With r²SCAN+rVV10 shifted to the HSE06 gap, we obtain for triclinic PaBr11 (space group #2) a direct absorption edge (α = 1 μm⁻¹) of 2.90 eV, a computed offset of the absorption onset above the band gap of 0.08 eV, a direct absorption edge (α = 10 μm⁻¹) of 3.12 eV, an α_direct at λ = 589 nm of 0.00 per μm and a theoretical maximum power conversion efficiency of a 0.5 μm thick solar cell from direct absorption of 5.6 %.
Calculations on rhombohedral KIF2 (space group #166) with r²SCAN shifted to the HSE06 gap yield a direct absorption edge (α = 1 μm⁻¹) of 6.06 eV, a computed offset of the absorption onset above the band gap of 2.99 eV, a direct absorption edge (α = 10 μm⁻¹) of 6.45 eV, an α_direct at λ = 589 nm of 0.00 per μm and a theoretical maximum power conversion efficiency of a 0.5 μm thick solar cell from direct absorption of 0.0 %.